First-principles data

La2Rh4ZnAs3 (space group P-4m2, #115) by r2SCAN => ⟨ε2^inter⟩ (800–2500 nm) 29
Li3La2NpSe6 (space group C2/m, #12) by HSE06 => theoretical band gap Eg 1.80 eV
MgHf3Pd12 (space group P4/mmm, #123) by r2SCAN => partial DOS of Hf 5d states at EF per eV and Hf atom 0.31, partial DOS of Pd 4d states at EF per eV and Pd atom 0.18
Ni3Te2 (space group R32, #155) by r2SCAN => density of states at the Fermi energy including spin-orbit interaction 0.39 per eV per atom